Computed values

According to r2SCAN+rVV10, AgMgGaTe3 in Cc has a theoretical density of 5.17 g/cc, an energy above the lowest-energy combination of other phases of 23 meV atom⁻¹ and an E_coh per atom of 3.09 eV/atom.
According to DFT (r2SCAN), BaPtGa in P213 has a theoretical density of 8.24 g/cc, an energy above the lowest-energy combination of other phases of -94 meV atom⁻¹, an E_coh per atom of 4.43 eV/atom and a DOS(EF) of 0.63 per eV per atom.
According to DFT (r2SCAN), Li2CaGeO4 (lithium calcium germanate) in I-42m has a theoretical density of 3.66 g/cc, an energy above the lowest-energy combination of other phases of -15 meV atom⁻¹ and an E_coh per atom of 5.01 eV/atom.
At the r2SCAN+rVV10 level, LaHfRh in Pnma shows a theoretical density of 9.93 g/cc, an energy above the lowest-energy combination of other phases of 88 meV atom⁻¹, an E_coh per atom of 6.12 eV/atom and a DOS(EF) of 1.14 per eV per atom.